First-principles data

Task: estimate the DFT (PBE) result for K1 Li1 Nb2 O6 (R3).
Answer: hole effective mass m_h* harmonically averaged over directions 1.758 mₑ

Q: What does optB86b-vdW give for LuAP (R32) (constrained to the ScAlO3 lattice)?
A: The hole effective mass m_h* harmonically averaged over directions is 1.665 mₑ.

Q: What does DFT (PBEsol) give for monoclinic silver orthovanadate ((001) in-plane biaxial strain of +3%)?
A: The hole effective mass m_h* harmonically averaged over directions is 1.135 mₑ, the total energy per atom referenced to zero strain is 3.471 meV per atom and the mean in-plane stress (negative in compression) is 1.500 GPa.

Q: What does BLYP give for ordered Mg0.5Zn0.5O (Cm) (remark: doubtful)?
A: The hole effective mass m_h* harmonically averaged over directions is 0.977 mₑ.

Task: estimate the r2SCAN meta-GGA result for tungsten(VI) oxide (Cmcm) (+2.4% strain applied along the [001] axis) (remark: doubtful).
Answer: hole effective mass m_h* harmonically averaged over directions 1.641 mₑ

Task: estimate the DFT (PBE) result for a two-dimensional (2D) nanosheet of S2 Sb2 Sc2 Se1 Te3.
Answer: hole effective mass m_h* harmonically averaged over directions 0.641 mₑ

Q: What does DFT (PBE) give for Br2 Cl1 Na1 Sn1 (P4/mmm)?
A: The hole effective mass m_h* harmonically averaged over directions is 0.059 mₑ.

Q: What does DFT (PBEsol) give for Ag1 Na1 O6 Rb2 Ti2 (C2) (+4.5% shear, axes [001] and [010]) (remark: doubtful)?
A: The hole effective mass m_h* harmonically averaged over directions is 3.872 mₑ.

Q: What does DFT (PBE) give for Ga4 N6 Sc1 Y1 (Cm) (+2.4% biaxial strain parallel to (001), zero out-of-plane strain)?
A: The hole effective mass m_h* harmonically averaged over directions is 2.228 mₑ, the total energy per atom referenced to zero strain is 15.35 meV per atom and the mean in-plane stress (negative in compression) is 7.931 GPa.

Task: estimate the DFT (PBE) result for GeZrO4 (Cmmm).
Answer: hole effective mass m_h* harmonically averaged over directions 1.800 mₑ

Task: estimate the DFT (PBEsol) result for Cd1 Ge1 Mn1 O4 (Imma) (remark: doubtful: the gap is so narrow that the bands may be inverted).
Answer: hole effective mass m_h* harmonically averaged over directions 0.800 mₑ

Q: What does DFT (PBE) give for Ca1 Mo1 O6 Sr2 (Fm-3m) (pressurized to 6 GPa) (remark: doubtful)?
A: The hole effective mass m_h* harmonically averaged over directions is 1.492 mₑ.

Q: What does DFT (PBEsol) give for Al1 As7 Ga6 (R3m)?
A: The hole effective mass m_h* harmonically averaged over directions is 0.087 mₑ.

Q: What does TPSS give for Nb2 O10 Sb1 Ta1 (Pm)?
A: The hole effective mass m_h* harmonically averaged over directions is 1.725 mₑ.

Task: estimate the r2SCAN meta-GGA result for Ge8S2Se5Te (Pm) (+2% uniaxial strain along [100]).
Answer: hole effective mass m_h* harmonically averaged over directions 0.464 mₑ

Task: estimate the r2SCAN meta-GGA result for Se1 Te2 Zn3 (C222) (remark: doubtful).
Answer: hole effective mass m_h* harmonically averaged over directions 0.340 mₑ